| Formula | Method | Lattice parameter a [Å] | experiment |
|---|---|---|---|
| rock-salt zirconium nitride | GGA-PBEsol | 4.555 | a = 4.585 Å (NaCl type, single crystal, neutron diffraction) |